| crystal | case | method | remark | result |
|---|---|---|---|---|
| amorphous In-Ga-Zn oxide (In:Ga:Zn = 2:1:1) | O atom (bonded to 3 In and 1 Ga; 2.75 Å from the defect) at an O vacancy (charge 0; the missing O was bonded to 3 In and 1 Zn; nearest metals Zn at 1.8 Å, In at 1.9 Å, In at 2.1 Å, In at 2.2 Å and In at 3.6 Å) | r2SCAN | not checked against measurements; a learned potential made the glass; includes a lasting rearrangement of the glass; with the core hole its sign may differ | initial-state chemical shift of the O 1s binding energy from its mean in the defect-free film 0.20 eV; O 1s BE shift (initial state only, same atom, defective minus pristine) -0.14 eV |
| hydroxylated α-Al2O3(0001), with 15.3 bridging OH per nm² | surface Al atom (bonded to 5 O; 1.4 Å below the adsorbate-free surface's top heavy atom) beside the adsorbed product of the step O-H* + MoF6 → O-MoF5* + HF, coverage 0.73 per nm² | r²SCAN on r²SCAN+rVV10 geometries | the product may have lower forms | Q_Bader of Al (ground state) 2.50 e; q_Bader(Al) with the core hole (hole charge included) 2.97 e |
| rutile (TiO2) | Ga(Ti) center, charge +1, spin 1, about Cs symmetry, nucleus: Ti with 6 O at 1.83 to 2.13 Å, 2.12 Å from the atom with the most spin | HSE06 | - | A_iso(⁴⁷Ti) 3.24 MHz; axial component of the ⁴⁷Ti hyperfine tensor, (A∥ − a_iso)/2 -0.07 MHz; nuclear quadrupole coupling constant CQ of ⁴⁷Ti 17.4 MHz; EFG asymmetry parameter η 0.67; Voronoi spin population of the atom -0.036 electrons; spin-up minus spin-down s occupation in the atom's PAW sphere -0.002 electrons |
| gaseous WH2Cl4 | name: tetrachlorodihydridotungsten | binary-encounter-Bethe (BEB) theory on Hartree-Fock orbitals with an ωB97M-V threshold | not checked against measurements; Hartree-Fock's electronic state may differ from DFT's | total electron-impact ionization cross section at 12 eV 0.212 Å²; total electron-impact ionization cross section at 15 eV 1.56 Å²; total electron-impact ionization cross section at 20 eV 5.69 Å²; total electron-impact ionization cross section at 30 eV 11.3 Å²; total electron-impact ionization cross section at 50 eV 15.9 Å²; total electron-impact ionization cross section at 70 eV 16.7 Å² |